formula  symmetry  theory  result
half-Heusler ZrCoSb  -  r2SCAN meta-GGA  ρ_calc 8.09 g cm⁻³; formation energy with respect to competing phases -222 meV per atom; E_coh 5.09 eV atom⁻¹
SnBi6Sb2Se  R3m  r2SCAN+rVV10  ρ_calc 8.55 g cm⁻³; formation energy with respect to competing phases 19 meV per atom; E_coh 2.79 eV atom⁻¹; Fermi-level density of states 0.04 per eV per atom
Ba3Ta4O12  Im-3m  r2SCAN meta-GGA  current spin polarization P (majority minus minority) 0.00 %; lowest plasma frequency ωp along any direction 3.67 eV; largest principal plasma frequency 3.67 eV; ρλ 22.8 10⁻¹⁶ Ω m²; (ρλ)_min (best transport axis) 22.8 10⁻¹⁶ Ω m²; ρλ along the worst axis 22.8 10⁻¹⁶ Ω m²
Hg2PtSnSe4  I-4  r2SCAN+rVV10  volume per atom 27.9 Å³ per atom
Ti5ON4  C2/m  r2SCAN meta-GGA  rigidity modulus 173 GPa; elastic modulus (E) 429 GPa
Y2Pt6Ge  C2/m  the Boltzmann equation for a metal (on r2SCAN's electron-phonon coupling, with PBEsol's spin-orbit correction)  electron λ_mfp (300 K, r2SCAN, any SOC correction applied) 7.9 nm; phonon contribution to the electrical resistivity at 300 K 31.40 micro-ohm cm; electrical resistivity of a square nanowire 8 nm wide at 300 K (r2SCAN, with any SOC correction) 53.6 micro-ohm cm; r2SCAN Drude scattering time τ of electrons at 300 K, including any SOC correction 15.1 fs; r2SCAN electrical resistivity anisotropy ratio (max/min, including any SOC correction) 1.44; r2SCAN electron-phonon resistivity at 300 K in the lowest-resistivity direction, including any SOC correction 25.82 micro-ohm cm
La3Ge4Si2N11  P4bm  r2SCAN meta-GGA  ρ_calc 5.59 g cm⁻³; formation energy with respect to competing phases -12 meV per atom; E_coh 5.46 eV atom⁻¹
Sc6Si10O29  C2  r2SCAN meta-GGA  ρ_calc 3.26 g cm⁻³; formation energy with respect to competing phases 27 meV per atom; E_coh 6.71 eV atom⁻¹